DFT results

We ran HSE on AgBeAuO4 (Cmme) and found that its calculated band gap E_g is 1.54 eV.
When Li3Ga3SiTe4Se4(0 1 1) (P2) is calculated with r2SCAN+rVV10, the surface energy is 0.50 J m⁻².
When nitrogen substituting for carbon (N_C) in Ba3SrC6 (P-1) is calculated with a hydrogen-like model (on r2SCAN+rVV10's band mass) (remark: a hydrogen-like estimate), the min(E_T − E_V, E_C − E_T) for the deepest defect level is 0.02 eV and the dopant donor level below the CBM is 0.02 eV.
When Ta3C2N (Immm) is calculated with r²SCAN, the magnetic moment is 0.00 μB/atom.
When Hg3Bi (P4/mmm) is calculated with r²SCAN, the rigidity modulus is 6.9 GPa and the Young's modulus E is 19.1 GPa.
When the hydrogen interstitial (H_i) in Cu2MgGeSe4 (I-42m) is calculated with r2SCAN+rVV10, against HSE06's band edges, the formation energy of H_i⁺ at the VBM is 1.12 eV.
When Ag10Te (P4/nmm) is calculated with r2SCAN+rVV10, the atomic volume is 18.1 Å³/atom.
When a neutral Ni vacancy in VNiPt2 (P4/mmm) (Ni-rich) is calculated with r²SCAN, the ΔE_f is 1.43 eV.
When the (110) surface of ReI3 (P21/m) (slab: large) is calculated with the study of adsorption in HSE06+D4 (starting from r2SCAN+rVV10's structures), the CO adsorption energy (HSE06+D4) is -0.56 eV.
We ran r2SCAN+rVV10 on La3NTe (Pnma) and found that its rigidity modulus is 34 GPa and its Young's modulus E is 86 GPa.
When Ga5Al3SiO14 (R3) is calculated with r²SCAN, the magnetic moment is 0.00 μB/atom.
We ran r²SCAN on the (210) surface of ScMgCu4 (F-43m) and found that its surface energy is 1.68 J m⁻².